Zr3Te (P4/mmm)
functional: r²SCAN
resistivity times mean free path along worst axis: 17.4 ×10⁻¹⁶ Ω m²

Hf4NbPd3 (P4/mmm, #123)
functional: r²SCAN
resistivity times mean free path along worst axis: 20.0 ×10⁻¹⁶ Ω m²

YZrNi8B2 (P6/mmm)
functional: r²SCAN
resistivity times mean free path along worst axis: 22.0 ×10⁻¹⁶ Ω m²

La2Pt6P3 (I41/amd)
functional: r²SCAN
resistivity times mean free path along worst axis: 146 ×10⁻¹⁶ Ω m²

Zr2TiAg2 (Cmmm)
functional: r²SCAN
resistivity times mean free path along worst axis: 22.4 ×10⁻¹⁶ Ω m²

NiRhPt2 (P4/mmm, #123)
functional: r²SCAN
resistivity times mean free path along worst axis: 6.49 ×10⁻¹⁶ Ω m²
spin polarisation of current: 5 %

V2RuN (R3m, #160)
functional: r²SCAN
resistivity times mean free path along worst axis: 13.7 ×10⁻¹⁶ Ω m²

Sc6Sb2AsSe3 (C2/m, #12)
functional: r²SCAN
resistivity times mean free path along worst axis: 27.6 ×10⁻¹⁶ Ω m²